DFT results

At the r2SCAN+D4 level, Hf2GeTe2 [P63/mmc] shows a shear modulus of 24 GPa and a Young's modulus of 60 GPa.
At the r2SCAN+U level, SrLaCrO4 [I4mm] shows a shear modulus of 89 GPa and a Young's modulus of 224 GPa.
At the r2SCAN+U level, Y17FeMo6O36 [P1] shows a shear modulus of 60 GPa and a Young's modulus of 160 GPa.
At the r2SCAN meta-GGA level, Li7Hf14N18 [P-3] shows a shear modulus of 104 GPa and a Young's modulus of 257 GPa.
According to r2SCAN meta-GGA, ScHfN2 [P63/mmc] has a shear modulus of 163 GPa and a Young's modulus of 401 GPa.
At the r2SCAN meta-GGA level, TaAsO4 [Pna21] shows a shear modulus of 61 GPa and a Young's modulus of 143 GPa.
According to r2SCAN+rVV10, Tl2Ta3HS6 [P63/mcm] has a shear modulus of 30 GPa and a Young's modulus of 77 GPa.
According to r2SCAN meta-GGA, Nb2Si [I4/mcm] has a shear modulus of 107 GPa and a Young's modulus of 273 GPa.
At the r2SCAN meta-GGA level, Lu2Th(CN2)5 [Pmmm] shows a shear modulus of 22 GPa and a Young's modulus of 61 GPa.
At the r2SCAN meta-GGA level, Zn4GaAlAs2Se4 [C222] shows a shear modulus of 34 GPa and a Young's modulus of 87 GPa.
At the r2SCAN meta-GGA level, Be15Al4O21 [P31m] shows a shear modulus of 156 GPa and a Young's modulus of 377 GPa.
According to r2SCAN meta-GGA, RbTbS2 [R-3m] has a shear modulus of 29 GPa and a Young's modulus of 72 GPa.